Compound	Symmetry	System	Theory	Remark	Result
single Pd-for-Ti substitution 0.6 Å deep in the Si/Ti-terminated C54-TiSi2(131) slab	-	axes chosen so that a < b < c	RPBE on rescaled rev-vdW-DF2 geometries	the same calculation in rev-vdW-DF2 missed its lab check on pure metals	Pd-for-Ti substitution energy vs. solid palladium and titanium 0.42 eV; impurity segregation energy, E(this site) − E(same site type 4.6 Å deep) -0.70 eV
Hf_i in a-SiN:H ([H] = 20 at.%)	-	q = +2, midgap Fermi level, mean over the most stable site in each supercell	PBEsol on r2SCAN geometries	not checked against measurements; the glass is a bond-switching model	solution energy with respect to elemental bulk Hf 0.64 eV; solution energy relative to an isolated Hf atom -6.42 eV
a-InGaZnO4 obtained at a quenching rate of 270 K ps⁻¹	-	O atom (neighbours Ga at 1.92 Å (which has 4 O), Zn at 2.16 Å (4 O), In at 2.16 Å (6 O), In at 2.23 Å (5 O); 1.53 Å from the defect) at an O vacancy (charge +2; the missing O was bonded to 1 In and 2 Ga; nearest metals Ga at 2.0 Å, In at 2.1 Å, In at 2.8 Å, Ga at 3.0 Å and Ga at 3.1 Å)	HSE06 on r2SCAN geometries	such values missed their lab check; a learned potential made the glass	¹⁷O quadrupole coupling C_Q (eQV_zz/h) 1.87 MHz; electric field gradient asymmetry parameter 0.23
β-Si3N4	P63/m	Ge on Si's site next to Si on N's site, charge +2, spin 1/2, on the N site with 3 Si at a mean 1.74 Å, about Cs symmetry, nucleus: N with 3 Si at 1.74 to 1.75 Å, 2.74 Å from the atom with the most spin, mean of 2 alike	DD-PBE0 on HSE06 geometries	-	¹⁴N Fermi contact hyperfine constant 13.8 MHz; axial part b of the ¹⁴N hyperfine interaction (A∥ = a_iso + 2b) 3.90 MHz; ¹⁴N NQCC -2.11 MHz; Voronoi spin population of the atom 0.070 electrons
gas-phase dissociative electron attachment e⁻ + AlMe2(NC4H8) → AlMe(NC4H8) + CH3⁻	-	ligand: pyrrolidino	CCSD(T)//ωB97X-D3(BJ)	not checked against measurements	Eth (thermochemical, 0 K) 3.52 eV
(10-10) LaCl3 surface	-	reaction La* + 3 Cl* + 2 Hacnac(g) → La vacancy + LaCl(acnac)2(g) + 2 HCl(g) (acnac = 4-iminopent-2-en-2-olate) at a top La atom (originally bonded to 8 Cl), 1.96 nm² surface cell	r2SCAN+rVV10	this method missed its lab check on which materials etch	overall ΔE per removed atom 4.86 eV
bare Ag(111)	-	ordered monolayer of C6H6O (R-OH → RO* + ½ H2, R = phenyl), 3.97 molecules per nm², 2 per cell	optB88-vdW on rev-vdW-DF2 geometries	not checked against measurements	reaction energy per molecule relative to the uncoated surface and gas-phase molecules (negative = favorable) -0.37 eV
aqueous Si-F bond hydrolysis in the halogen-etched Si model cluster Si(SiH3)3-F	-	1 further explicit water, in pure water, direct path with no adduct	ωB97M-V/SMD//B3LYP-D4	this method missed its lab check	contribution of the gas-phase electronic energy to Δ‡G at T = 25 °C 73.5 kJ/mol; implicit solvation contribution to the free energy barrier at 25 °C -20.1 kJ/mol; ΔZPE term of the free-energy barrier ΔG‡ at 25 °C 3.8 kJ/mol; thermal enthalpy term ΔH‡_therm of the Gibbs energy of activation at 25 °C -4.8 kJ/mol; −TΔ‡S (25 °C) 46.4 kJ/mol
a CuInP2S6-type monolayer of AgScP2S6	-	relaxed from a polar start, dipole pointing up	r2SCAN meta-GGA	not checked against measurements; it has no polar well	VBM energy with the top-side vacuum level set to zero -6.416 eV; conduction band minimum relative to the top vacuum level -4.128 eV
amorphous GaZnO_x (Ga/Zn = 2/1)	-	O atom (bonded to 2 Ga and 2 Zn; 2.51 Å from the defect) at an O vacancy holding two H (charge 0; as two H on metals; the missing O was bonded to 2 Ga and 2 Zn; nearest metals Ga at 2.2 Å, Ga at 2.4 Å, Zn at 2.5 Å, Zn at 2.6 Å and Ga at 3.6 Å)	r2SCAN meta-GGA	such values missed their lab check; a learned potential made the glass	¹⁷O quadrupole coupling C_Q (eQV_zz/h) -3.24 MHz; electric field gradient asymmetry parameter 0.30
the aqueous cleavage of the Si-N bond of SiF3-NHSiH3 (a cluster model of silicon nitride) by HF2⁻	-	2 further explicit waters, etchant at 1 mol/L, associative path	LC-ωPBE-D3(BJ)/SMD//B3LYP-D4	this method missed its lab check	relative free energy of the product complex (PC) at 25 °C, with the sum of the isolated reactants set to zero -65.7 kJ/mol
amorphous Si2N2O surface bearing 1.7 NH2 groups, 3.4 OH groups and 3.4 NH groups per square nanometer	-	etch step (*NH)2(*O)Si(OH) + HF(g) + NH3(g) → (*NH)2(*O)SiF + H2O(g) + NH3(g) (HF replacing OH, with NH3 as the proton's relay), at the silicon atom that originally has 1.62 and 1.66 Å Si-O bonds and 1.70 and 1.73 Å Si-N bonds, losing the 1.62 Å bond, 1.18 nm² per cell	HSE06-D3(BJ)//r2SCAN+rVV10	not checked against measurements; a proton is already shared or passed in the adsorbed state; one patch of a glass that a learned potential made; one site of one small amorphous model; the surface is metastable, as it has a lower form	pre-reaction coadsorption energy of the two molecules (negative values indicate binding) -1.74 eV
O vacancy near the interface of SiO2 on polar 4H-SiC surfaces	-	3.5 Å into the amorphous SiO2 from interface 1, the Si face, (0001), of 4H-SiC against SiO2, total charge 0, reaction: Si-Si + NH3 → Si-NH2 + H-Si	r2SCAN+rVV10	one path at one site in one model; the bonds that change differ from those named; more than one step, with one saddle converged; not checked against measurements	Ea,fwd 3.75 eV; reverse activation energy 4.16 eV
cubic diamond (carbon)	-	Sn_C–O_C pair, charge +1, spin 1/2, about Cs symmetry, nucleus: C with 4 C at 1.49 to 1.55 Å, 1.49 Å from the atom with the most spin, mean of 2 alike	HSE06 hybrid DFT	-	A_iso(¹³C) -24.1 MHz; ¹³C anisotropic hyperfine parameter b (A∥ = a + 2b) 1.93 MHz; Voronoi spin population of the atom 0.004 electrons; s-orbital spin population in the atom's PAW sphere -0.004 electrons; spin-up minus spin-down p occupation in the atom's PAW sphere -0.011 electrons
Si3Ge (P-4m2) with V on 2.08% of the Si sites (7.5×10²⁰ cm⁻³)	-	ordered alloy, periodic array of neutral dopants, site beside 2 Si and 2 Ge, at the undoped r2SCAN lattice, site symmetry mm2, no spin-orbit coupling	LAK on r2SCAN geometries	not checked against measurements; another form is close in energy, and other methods may prefer it	V-projected weight of the conduction-band edge 3.0 %; CB edge exchange splitting (minority spin minus majority spin) 0.004 eV
beta-gallium oxide	C2/m	Li_Ga–Fe_Ga pair, ground-state structure at each charge state q	HSE06 hybrid DFT	its two charges lie on unlike sites or axes; not checked against measurements	(-/0) acceptor level above the valence band 1.31 eV; pressure dependence of the (0/-1) level above EV, d(ET − EV)/dP 2 meV/GPa; pressure coefficient of the depth of the (0/-1) charge transition level below the conduction band edge 44 meV/GPa
m-hafnium oxide	-	Cu_i–Lu_Hf pair, charge +2, atom: Lu with 7 O at 2.14 to 2.31 Å, part of the defect	HSE06 ΔSCF on r2SCAN geometries	such values missed their lab check, which had only other elements	Lu 4d BE shift referenced to the lutetium-on-hafnium defect with charge -1 0.90 eV
amorphous-phase Zn2SiO4	-	reaction Si-O + NH3 → Si-NH2 + H-O of one molecule with one Si-O bond, one reaction site chosen for a low transition state: 1.6 Å bond, attacked Si 4-fold coordinated by O, leaving O linked to 1 Si and 1 Zn at 109° from the bond	r2SCAN+rVV10	a learned potential made the glass; other bonds change too; includes a lasting rearrangement of the glass	ΔZPE of the pre-reaction complex (vs. free molecule + bare glass) 0.16 eV; ΔE_ZPE for the reaction (starting from the free gas and the empty glass) 0.13 eV
the reaction Si3H8* → SiH3SiH2* + SiH3* on Ni/Si-terminated NiSi(111) precovered with 1.9 acac per nm²	-	1.54 nm² cell, acac: acetylacetonate	harmonic transition-state theory on rev-vdW-DF2	this method missed its lab check on clean surfaces' barriers; an adsorbed state may be short-lived; the surface itself rearranges; only an estimate, as no saddle converged	200 °C forward rate constant, log10(k/s⁻¹) 3.0; 300 °C forward rate constant, log10(k/s⁻¹) 4.3; 400 °C forward rate constant, log10(k/s⁻¹) 5.2
trigonal divanadium nitride	P-31m	Li in solid solution, chemical potentials bounded by the elemental phases or spontaneous vacancy formation, competing compounds not considered	r2SCAN meta-GGA	not checked against measurements	equilibrium Ea for interstitial diffusion from the ground-state site, V-rich 3.59 eV; equilibrium Ea for interstitial diffusion from the ground-state site, N-rich 5.24 eV
cation-substituted wurtzite AlN with 25 Mg and 25 Hf atoms per 100 cation sites and the dopants filling whole columns normal to the basal plane	-	no external stress, supercell composition Al24Mg12Hf12N48, one polar domain	r2SCAN+rVV10	not checked against measurements	stiffness coefficient C11 292 GPa; stiffness coefficient C12 148 GPa; stiffness coefficient C13 122 GPa; stiffness coefficient C33 200 GPa; stiffness coefficient C44 107 GPa
oxygen loss from adsorbed HCOOH (HCOOH* → CHOH* + O*) on the Ir(211) slab carrying 1.6 preadsorbed C5H4Me groups per nm²	-	surface cell area 1.82 nm²	r2SCAN+rVV10//rev-vdW-DF2	not checked against measurements	reaction energy with each species adsorbed separately -0.72 eV
rutile TiO2	P42/mnm	F on O's site next to Mg on Ti's site, charge 0, spin 1/2, about C1 symmetry, nucleus: O with 3 Ti at 1.92 to 2.05 Å, 2.77 Å from the atom with the most spin, mean of 2 alike	HSE06 hybrid DFT	this charge is never the stable one	oxygen-17 hyperfine interaction tensor eigenvalue closest to zero 0.08 MHz; principal component of A(¹⁷O) with the second-largest magnitude 0.16 MHz; ¹⁷O A-tensor eigenvalue of largest magnitude -9.45 MHz; core-polarization contribution to the ¹⁷O isotropic hyperfine coupling constant 2.53 MHz
diamond-cubic Ge	Fd-3m	Ga on Ge's site next to a vacancy of Ge, in its lowest form at each charge	HSE06 hybrid DFT	it may have changed its form	strain-induced change in formation energy of the defect in charge state -2 with the Fermi level at the valence band maximum, most favourable orientation, (001) biaxial strain of -2% -633 meV
amorphous GaZnO_x (Ga/Zn = 1/5)	-	O atom (bonded to 2 Ga and 2 Zn; 2.94 Å from the defect) at interstitial H (charge +1; as a hydroxyl; nearest metals Zn at 2.5 Å, Zn at 2.5 Å, Ga at 2.7 Å, Zn at 2.9 Å and Zn at 3.3 Å)	r2SCAN meta-GGA	not checked against measurements; a learned potential made the glass; without the cell's charged background, about 0.2 eV higher per unit of positive charge; with the core hole its sign may differ	initial-state O 1s binding energy relative to the average for oxygen in the defect-free film 0.84 eV; change in the atom's initial-state O 1s binding energy on introducing the defect -0.07 eV
bare zinc-blende ZnS(110)	-	O atom (bonded to H and C, and to Zn of the surface; donating an H bond to S) of intact adsorbed MeOH, coverage 0.82 per nm²	r2SCAN+rVV10	-	oxygen–hydrogen bond length 0.97 Å; oxygen–carbon bond length 1.44 Å; O(adsorbate)-Zn(surface) bond distance 2.08 Å; H···S hydrogen-bond length (as donor) 2.48 Å; height relative to the topmost heavy atom of the surface before adsorption 1.3 Å
bare Mo(110)	-	band of the symmetric Mo-O stretch of OH bonded to three Mo (one mode per cell) at the reacting site after the step H2O → OH* + H* (H2O dissociates at a bond to H), 1.1 nm² cell	rev-vdW-DF2	such values missed their lab check in r2SCAN+rVV10; the product may have lower forms	vibrational frequency in the harmonic approximation 441 cm^-1
free-standing (101)-oriented anatase TiO2 film (I41/amd, 6 cation layers thick)	-	unpassivated slab, 2×1 in-plane supercell, 2 In in place of Ti and 1 missing O per 39 Å², dopants in the second cation plane	one-shot HSE06 on r2SCAN+rVV10 orbitals and geometries	not checked against measurements; the k-mesh can miss a band edge	ionisation energy at the face closer to the dopants 7.80 eV; ionisation potential of the surface furthest from the dopants 8.30 eV
hydrogen interstitial defect in a-In-Si-O, In/Si = 14/1	-	average of all samples	HSE06 (relaxed in HSE06)	a learned potential made the glass; the activation energy is too high, to judge by measurements on In-Ga-Zn oxides	migration energy for long-range transport measured from the global-minimum site, charge state +1 1.29 eV
pristine aluminum (111) substrate	-	O atom (bonded to C, and to Al of the surface; one of 2 alike) of intact adsorbed CO2, surface coverage 0.91 nm⁻²	RPBE ΔSCF on r2SCAN+rVV10 geometries	its lab check passed, but had no case like this; at best metastable, as a reacted form is lower	O 1s BE (vs. EF, one-point calibration to experiment) 531.08 eV
tin-doped HfO2, orthorhombic, space group Pbcn (No. 60), 6.25% cation-site doping	-	Hf30Sn2O64 SQS supercell, one configuration, matched to the polar phase's (001) plane at 0% biaxial strain, own lowest-energy orientation	DFT-LDA	not checked against measurements	smallest pseudocubic lattice constant 4.977 Å; second-longest pseudocubic lattice parameter 5.186 Å; maximum pseudocubic lattice parameter 5.556 Å
orthorhombic zirconium disilicide	Cmcm	V_Zr–F complex	PBEsol on rescaled r2SCAN geometries	not checked against measurements	log10 of the vacancy-to-host-atom ratio at which half of the fluorine is trapped at 100 °C -22.0; log10 of the vacancy-to-host-atom ratio at which half of the fluorine is trapped at 400 °C -12.6; log10 of the vacancy-to-host-atom ratio at which half of the fluorine is trapped at 800 °C -8.2